Computed values

We ran LDA (VWN) on Cd$_2$MgF$_6$ (space group #164) (remark: doubtful) and found that its hole mass (harmonic mean over directions) is 7.229 m_e. We ran PBEsol on ordered Ga$_{0.5}$Al$_{0.5}$As (space group #8) (+0.8% uniaxial strain parallel to [100]) and found that its hole mass (harmonic mean over directions) is 0.152 m_e, its energy relative to the unstrained cell is 0.533 meV/atom and its uniaxial stress, positive in tension is 0.962 GPa. When ordered GaTe$_{0.25}$Se$_{0.75}$ (space group #156) (P = 4 GPa) is calculated with PBE, the hole mass (harmonic mean over directions) is 0.157 m_e. We ran vdW-DF-C09 on cubic barium titanate (space group #221) (+1.5% uniaxial strain parallel to [110]) and found that its hole mass (harmonic mean over directions) is 1.121 m_e, its energy relative to the unstrained cell is 2.694 meV/atom and its uniaxial stress, positive in tension is 4.479 GPa. We ran LDA on AlB3N2As2 (space group Pmm2) (at 4 GPa) (remark: doubtful: the gap is so narrow that the bands may be inverted) and found that its hole mass (harmonic mean over directions) is 0.379 m_e. We ran r2SCAN on a sheet of HfZrSiGeTe$_8$ (uniaxial strain of +2% parallel to the shortest primitive vector) and found that its hole mass (harmonic mean over directions) is 1.034 m_e, its energy relative to the unstrained cell is 3.181 meV/atom and its uniaxial stress, positive in tension is 1.350 N/m. We ran mBJ on ScInO$_3$ (space group #194) and found that its hole mass (harmonic mean over directions) is 1.628 m_e. We ran r2SCAN on CsKGe$_2$Br$_6$ (space group #6) (lattice fixed to that of CsRbGe$_2$Br$_6$) (remark: doubtful) and found that its hole mass (harmonic mean over directions) is 2.613 m_e. When Sn$_5$MgO$_6$ (space group #99) (biaxially strained by +1.5% in the (001) plane) is calculated with rev-vdW-DF2, the hole mass (harmonic mean over directions) is 1.456 m_e, the energy relative to the unstrained cell is 3.800 meV/atom and the mean in-plane stress, positive in tension is 2.349 GPa. We ran vdW-DF-C09 on ScSb$_3$SeTe$_5$ (space group #6) and found that its hole mass (harmonic mean over directions) is 0.134 m_e. We ran vdW-DF-C09 on LiBrF$_6$ (space group #148) (remark: doubtful: it relaxed to a cell whose proportions differ from the given one's by over 8%) and found that its hole mass (harmonic mean over directions) is 3.735 m_e, its elastic constant C11 is 26.18 GPa, its elastic constant C12 is 15.52 GPa, its elastic constant C13 is 19.19 GPa and its elastic constant C33 is 59.74 GPa. We ran rev-vdW-DF2 on HfPtSi (space group #216) and found that its hole mass (harmonic mean over directions) is 0.426 m_e, its shear modulus (Hill average) is 66.14 GPa, its Young's modulus (Hill average) is 175.4 GPa, its elastic constant C11 is 233.2 GPa and its elastic constant C12 is 135.6 GPa. When gallium arsenide (biaxially strained by -1% in the (110) plane) is calculated with PBEsol, the hole mass (harmonic mean over directions) is 0.084 m_e, the energy relative to the unstrained cell is 2.357 meV/atom and the mean in-plane stress, positive in tension is -1.553 GPa. When unstrained GaAs (F-43m) is measured, the hole mass is 0.45 m_e (valence band mass). When Al2YLuO6 (space group P4/mmm) (keeping the LaYAl2O6 lattice) is calculated with PBEsol, the hole mass (harmonic mean over directions) is 0.745 m_e. We ran PBE on ordered Hf$_{0.25}$Zr$_{0.75}$O$_2$ (space group #25) (remark: doubtful) and found that its hole mass (harmonic mean over directions) is 1.596 m_e. We ran GFN1-xTB (tight binding) on titanium dioxide (space group #152) (-0.5% uniaxial strain parallel to [11$\bar{2}$0]) and found that its hole mass (harmonic mean over directions) is 2.620 m_e, its energy relative to the unstrained cell is 0.064 meV/atom and its uniaxial stress, positive in tension is -0.241 GPa. As measured, unstrained TiO2 (anatase, I41/amd) has a hole mass of 0.8 m_e (298 K). We ran r2SCAN on α-selenium monobromide (P = 4 GPa) and found that its hole mass (harmonic mean over directions) is 0.393 m_e. We ran PBEsol on PbCaHf$_2$O$_6$ (space group #123) (remark: doubtful) and found that its hole mass (harmonic mean over directions) is 0.518 m_e. We ran LDA on YSc2In2N5 (space group Imm2) (remark: doubtful) and found that its hole mass (harmonic mean over directions) is 0.369 m_e. When ZrSi$_7$C$_8$ (space group #160) is calculated with GFN1-xTB (tight binding), the hole mass (harmonic mean over directions) is 1.283 m_e. When ordered Sn$_{0.5}$Ge$_{0.5}$S (space group #6) is calculated with PBEsol, the hole mass (harmonic mean over directions) is 0.245 m_e, the shear modulus (Hill average) is 26.24 GPa, the Young's modulus (Hill average) is 65.97 GPa, the Poisson's ratio (Hill average) is 0.257 and the longitudinal speed of sound in a polycrystal is 4.007 km/s. We ran optB88-vdW on WMoSe2Te2 (space group P3m1) (-1.5% biaxial strain in the (0001) plane, other dimensions held) and found that its hole mass (harmonic mean over directions) is 1.179 m_e, its energy relative to the unstrained cell is 6.612 meV/atom and its mean in-plane stress, positive in tension is -2.859 GPa. We ran PBE on Ba$_2$SrTi$_3$O$_9$ (space group #38) (remark: doubtful) and found that its hole mass (harmonic mean over directions) is 1.179 m_e. When AlB$_2$N$_3$ (space group #42) is calculated with optB88-vdW (remark: doubtful), the hole mass (harmonic mean over directions) is 1.129 m_e.